First-principles data

According to DD-r2SCAN, N on O's site next to Si on Al's site in α-Al2O3 (R-3c) (in its lowest form at each charge) (remark: not checked against measurements) has a charge-state +1 relaxation volume, Fermi level pinned to the valence band edge of -0.3 Å3 and a V_rel (q = +1, E_F = CBM) of 7.7 Å3.
According to DD-r2SCAN, Pt on Si's site next to interstitial H in diamond cubic Si (Fd-3m) (in its lowest form at each charge) has a relaxation volume in charge state 0 of 1.3 Å3, a min. slope of formation energy vs. (001) biaxial tensile strain across orientational variants of the defect, charge 0 of -22 meV/%, an upper bound over defect orientations of the formation energy change per unit tensile biaxial strain in the (001) plane, defect charge 0 of -4 meV/%, a strain sensitivity of the defect formation energy under [110] uniaxial tensile stress, signed minimum over orientations (q = 0) of -40 meV/% and a strain derivative of the defect formation energy for uniaxial stress along [110] (tensile strain positive), charge state 0, maximum over defect orientations of 36 meV/%.